Calculated properties

krypton (Kr) (Fm-3m, no. 225), external pressure of 4.5 GPa by rVV10 -> volume 31 Å³ per atom